DFT results

- In-Ga-Zn oxide (amorphous, 3:1:2 metal atomic ratio), In atom (neighbours O at 2.14, 2.17, 2.17, 2.21, 2.28 and 2.45 Å; nearest metal Zn at 3.16 Å), quenched structure 2, no defects: r²SCAN ΔSCF (remark: not checked against measurements; a learned potential made the glass) In 3d core-level binding energy shift relative to the In average in the defect-free film 0.18 eV
- amorphous InGaZnO4 (cooled at 3 K/ps), metal atom (of those within 4 Å) whose 1s level changes most at an O vacancy (charge +2): LAK ΔSCF on r²SCAN geometries (remark: not checked against measurements; a learned potential made the glass; without the cell's charged background, about 0.2 eV higher per unit of positive charge; some sites include a lasting rearrangement of the glass) In 3d binding energy minus its mean value in the defect-free film (averaged over 11 In sites) 0.31 eV, In 3d XPS binding-energy shift from the element's average in the defect-free film (lowest of 11 sites occupied by In) -0.01 eV, In 3d core-level shift (CLS) from the mean In 3d BE of the defect-free film, maximum across the 11 sites that are In 0.96 eV, In 3d BE shift vs. the defect-free film's In mean (average of the 3 sites with 4 O as bonded neighbors) 0.50 eV, In 3d BE shift vs. the defect-free film's In mean (average of the 6 sites with 5 O as bonded neighbors) 0.21 eV, Zn 2p binding energy minus its mean value in the defect-free film (averaged over 11 Zn sites) 0.74 eV
- amorphous In-Ga-Zn oxide (In:Ga:Zn = 2:1:1), In atom (with a share of the trapped electrons; neighbours O at 2.10, 2.14 and 2.26 Å; nearest metal Zn at 2.76 Å; 4.51 Å from the defect) at an O vacancy holding one H (charge -1; as H on metal; the missing O was bonded to 2 Ga and 1 Zn; nearest metals Ga at 1.7 Å, Ga at 1.9 Å, Zn at 2.4 Å, Ga at 2.6 Å and Ga at 3.7 Å): r²SCAN ΔSCF (remark: not checked against measurements; a learned potential made the glass; the structure isn't a minimum in HSE06; metals trap two of the electrons, and in HSE06 such forms are almost never as stable as charge +1; without the cell's charged background, about 0.2 eV higher per unit of positive charge) In 3d core-level binding energy shift relative to the In average in the defect-free film -0.15 eV
- amorphous In2O3, nearest metal to an H on metal at interstitial H (charge -1): r²SCAN ΔSCF (remark: not checked against measurements; a learned potential made the glass; without the cell's charged background, about 0.2 eV higher per unit of positive charge; some sites include a lasting rearrangement of the glass; most sites probably have a lower form) In 3d binding energy minus its mean value in the defect-free film (averaged over 16 In sites) -0.18 eV, In 3d XPS binding-energy shift from the element's average in the defect-free film (lowest of 16 sites occupied by In) -0.51 eV, In 3d core-level shift (CLS) from the mean In 3d BE of the defect-free film, maximum across the 16 sites that are In 0.23 eV, In 3d core-level shift (CLS) from the mean In 3d binding energy of the defect-free film, averaged over the 4 sites with 4 O and 1 H nearest neighbours 0.00 eV, In 3d core-level shift (CLS) from the mean In 3d binding energy of the defect-free film, averaged over the 11 sites with 5 O and 1 H nearest neighbours -0.27 eV
- amorphous In-Ga-Zn oxide (In:Ga:Zn = 2:2:1), In atom (neighbours O at 2.04, 2.11, 2.14, 2.14 and 2.33 Å; nearest metal Ga at 2.90 Å), defect-free, quenched sample 6: LAK ΔSCF on r²SCAN geometries (remark: not checked against measurements; a learned potential made the glass) In 3d core-level binding energy shift relative to the In average in the defect-free film -0.02 eV
- In-Ga-Zn oxide (amorphous, 10:1:1 metal atomic ratio), In atom (neighbours O at 2.10, 2.14, 2.14 and 2.21 Å; H at 1.80 Å; nearest metal In at 3.32 Å; 1.8 Å from the defect) at an O vacancy holding one H (charge -1; as H on metal; the missing O was bonded to 4 In; nearest metals In at 1.7 Å, In at 1.9 Å, In at 2.2 Å, In at 3.1 Å and In at 3.7 Å): LAK ΔSCF on r²SCAN geometries (remark: not checked against measurements; a learned potential made the glass; it may ionize in a larger cell; metals trap two of the electrons, and in HSE06 such forms are almost never as stable as charge +1; without the cell's charged background, about 0.2 eV higher per unit of positive charge) In 3d core-level binding energy shift relative to the In average in the defect-free film 0.15 eV
- amorphous InGaO_x (In/Ga = 1/2), In atom (with a share of the trapped electrons; neighbours O at 2.14, 2.18, 2.19, 2.22 and 2.38 Å; nearest metal Ga at 2.68 Å; 1.9 Å from the defect) at an O vacancy (charge 0; the missing O was bonded to 2 In and 2 Ga; nearest metals Ga at 1.5 Å, In at 1.9 Å, In at 2.3 Å, Ga at 2.5 Å and Ga at 3.4 Å): HSE06 ΔSCF on r²SCAN geometries (remark: not checked against measurements; a learned potential made the glass) In 3d core-level binding energy shift relative to the In average in the defect-free film -0.72 eV
- amorphous InZnO_x (In/Zn = 2/1), In atom (neighbours O at 2.07, 2.07, 2.20, 2.23, 2.35 and 2.38 Å; nearest metal Zn at 3.21 Å; 2.74 Å from the defect) at interstitial H (charge +1; as a hydroxyl; nearest metals In at 2.6 Å, Zn at 2.6 Å, In at 2.7 Å, In at 3.1 Å and In at 3.2 Å): r²SCAN ΔSCF (remark: not checked against measurements; a learned potential made the glass; includes a lasting rearrangement of the glass; without the cell's charged background, about 0.2 eV higher per unit of positive charge) In 3d core-level binding energy shift relative to the In average in the defect-free film -0.03 eV
- In-Ga-Zn oxide (amorphous, 3:1:1 metal atomic ratio), In atom (neighbours O at 2.05, 2.12, 2.13, 2.15 and 2.35 Å; nearest metal In at 3.10 Å; 2.44 Å from the defect) at interstitial H (charge +1; as a hydroxyl; nearest metals In at 2.4 Å, In at 2.8 Å, Zn at 2.8 Å, In at 2.8 Å and In at 2.9 Å): LAK ΔSCF on r²SCAN geometries (remark: not checked against measurements; a learned potential made the glass; without the cell's charged background, about 0.2 eV higher per unit of positive charge) In 3d core-level binding energy shift relative to the In average in the defect-free film 0.29 eV
- In-Ga-Zn oxide (amorphous, 4:2:3 metal atomic ratio), In atom (with a share of the trapped electrons; neighbours O at 2.17, 2.25, 2.28 and 2.53 Å; nearest metal In at 3.10 Å; 3.25 Å from the defect) at an O vacancy (charge 0; the missing O was bonded to 2 In and 2 Zn; nearest metals In at 2.1 Å, Zn at 2.1 Å, Zn at 2.6 Å, In at 3.2 Å and In at 3.5 Å): LAK ΔSCF on r²SCAN geometries (remark: not checked against measurements; a learned potential made the glass; it may ionize in a larger cell; includes a lasting rearrangement of the glass) In 3d core-level binding energy shift relative to the In average in the defect-free film -0.27 eV